Computed values

With r2SCAN+rVV10, we obtain for the band of the Si-Si stretch of Si bonded to three C and Si (mixed with the motion of the slab's own bonds; one mode per cell) at the reacting site after the step Si-H* + SiMe3(NMe2) → Si-SiMe3* + HNMe2 on hydrogen-terminated silicon (111) with one hydrogen atom on every surface atom (computational cell 1.2 nm² in area) (remark: the product may have lower forms; less sure, as it couples to atoms that were held) a harmonic normal-mode frequency of 422 cm^-1 and a harmonic frequency with H replaced by D of 410 cm^-1.